Cu2GaAl2 (P3m1), external pressure of 4 GPa; LAK; density of states within about 0.2 eV of the Fermi energy: 0.221 states/eV per atom
Ru4Ge3Si (R3); DFT (r2SCAN); computed smallest valence-to-conduction band gap at the same k-point: 0.303 eV